Computed values

formula, symmetry, system, functional, remark, result
Ag2CuAsTe4, I-4, -, PET-MAD-S 1.6 (machine-learned potential), -, arithmetic mean of the Voigt and Reuss shear moduli 12.74 GPa; E_VRH 34.93 GPa; elastic tensor component C11 57.76 GPa; elastic tensor component C12 42.69 GPa; elastic tensor component C13 39.12 GPa; elastic tensor component C33 50.20 GPa
monoclinic Al2InScN4, C2/m, -, DFT-PBEsol, -, "arithmetic mean of the Voigt and Reuss shear moduli 145.1 GPa; E_VRH 357.7 GPa; Poisson's ratio (Voigt–Reuss–Hill average) 0.233; speed of sound (longitudinal, polycrystalline) 8.661 km/s; transverse sound velocity v_t of the polycrystalline aggregate 5.111 km/s"
orthorhombic Ni5PdFe4Mn2, Pmm2, -, PET-OMat-S (machine-learned potential), -, "arithmetic mean of the Voigt and Reuss shear moduli 61.99 GPa; E_VRH 163.2 GPa; Poisson's ratio (Voigt–Reuss–Hill average) 0.316; speed of sound (longitudinal, polycrystalline) 5.220 km/s; transverse sound velocity v_t of the polycrystalline aggregate 2.708 km/s; Debye temperature from elastic constants 394.1 K"
monoclinic MgSbTe2Br, C2/m, constrained to the MgSbTe2I lattice, DFT-PBEsol, -, "arithmetic mean of the Voigt and Reuss shear moduli 11.79 GPa; E_VRH 29.07 GPa; Poisson's ratio (Voigt–Reuss–Hill average) 0.233; speed of sound (longitudinal, polycrystalline) 2.590 km/s; transverse sound velocity v_t of the polycrystalline aggregate 1.528 km/s"
SnSi5, P2/c, -, GFN1-xTB (tight binding), -, "arithmetic mean of the Voigt and Reuss shear moduli 39.39 GPa; E_VRH 102.2 GPa; Poisson's ratio (Voigt–Reuss–Hill average) 0.297; Vickers hardness (empirical model) 5.947 GPa; speed of sound (longitudinal, polycrystalline) 6.656 km/s; transverse sound velocity v_t of the polycrystalline aggregate 3.575 km/s"
tetragonal NbTaS5, P4/nmm, -, MACE-MPA-0 (machine-learned potential), doubtful: it relaxed to a cell whose proportions differ from the given one's by over 8%, arithmetic mean of the Voigt and Reuss shear moduli 14.40 GPa; E_VRH 38.10 GPa; elastic tensor component C11 65.39 GPa; elastic tensor component C12 32.48 GPa; elastic tensor component C13 22.69 GPa; elastic tensor component C33 45.00 GPa
monoclinic Zn4Cd2SSe5, Cm, -, Stillinger-Weber (force field), -, "arithmetic mean of the Voigt and Reuss shear moduli 31.18 GPa; E_VRH 80.43 GPa; Poisson's ratio (Voigt–Reuss–Hill average) 0.290; speed of sound (longitudinal, polycrystalline) 4.461 km/s; transverse sound velocity v_t of the polycrystalline aggregate 2.426 km/s; Debye temperature from elastic constants 279.9 K"
orthorhombic C2N2Te3, Pnma, -, rVV10, -, arithmetic mean of the Voigt and Reuss shear moduli 6.90 GPa; E_VRH 17.78 GPa; Poisson's ratio (Voigt–Reuss–Hill average) 0.289
TaWIr3Co3, Amm2, -, PET-OMat-S (machine-learned potential), -, "arithmetic mean of the Voigt and Reuss shear moduli 148.5 GPa; E_VRH 379.1 GPa; Poisson's ratio (Voigt–Reuss–Hill average) 0.277; speed of sound (longitudinal, polycrystalline) 5.302 km/s; transverse sound velocity v_t of the polycrystalline aggregate 2.946 km/s; Debye temperature from elastic constants 409.5 K"
rhombohedral GaTa2C, R-3m, -, PET-MAD-S 1.6 (machine-learned potential), -, arithmetic mean of the Voigt and Reuss shear moduli 64.54 GPa; E_VRH 171.8 GPa; elastic tensor component C11 281.6 GPa; elastic tensor component C12 108.5 GPa; elastic tensor component C13 121.8 GPa; elastic tensor component C33 256.5 GPa
trigonal La2GeBr2, P-3m1, -, vdW-DF-C09, -, arithmetic mean of the Voigt and Reuss shear moduli 17.33 GPa; E_VRH 44.17 GPa; elastic tensor component C11 72.86 GPa; elastic tensor component C12 27.36 GPa; elastic tensor component C13 22.47 GPa
rhombohedral In2Hf5N3, R-3m, -, PET-OMat-S (machine-learned potential), -, arithmetic mean of the Voigt and Reuss shear moduli 88.43 GPa; E_VRH 222.6 GPa; elastic tensor component C11 279.6 GPa; elastic tensor component C12 90.45 GPa; elastic tensor component C13 103.8 GPa; elastic tensor component C33 230.7 GPa
tetragonal Os3FeTa12, I4/mmm, -, MACE-MPA-0 (machine-learned potential), -, arithmetic mean of the Voigt and Reuss shear moduli 90.99 GPa; E_VRH 247.1 GPa; elastic tensor component C11 405.6 GPa; elastic tensor component C12 245.8 GPa; elastic tensor component C13 221.0 GPa; elastic tensor component C33 422.7 GPa
In4C2SSe, I-4, -, PET-OMat-S+D3(BJ) (machine-learned potential), -, arithmetic mean of the Voigt and Reuss shear moduli 35.56 GPa; E_VRH 92.38 GPa; elastic tensor component C11 110.4 GPa; elastic tensor component C12 60.68 GPa; elastic tensor component C13 61.23 GPa; elastic tensor component C33 101.9 GPa
hexagonal MoTaN2, P-6m2, -, PET-OMat-S (machine-learned potential), -, arithmetic mean of the Voigt and Reuss shear moduli 183.4 GPa; E_VRH 469.0 GPa; elastic tensor component C11 600.9 GPa; elastic tensor component C12 211.8 GPa; elastic tensor component C13 221.8 GPa; elastic tensor component C33 673.0 GPa
tetragonal Pt5W, P4/mmm, constrained to the CrPt5 lattice, MACE-MPA-0 (machine-learned potential), -, arithmetic mean of the Voigt and Reuss shear moduli 89.04 GPa; E_VRH 244.3 GPa; elastic tensor component C11 462.1 GPa; elastic tensor component C12 227.7 GPa; elastic tensor component C13 266.5 GPa; elastic tensor component C33 409.0 GPa